Calculated properties

- orthorhombic LaRh in No. 62: r2SCAN ε1 at 633 nm -0.38, imaginary part of the dielectric constant at a wavelength of 633 nm 29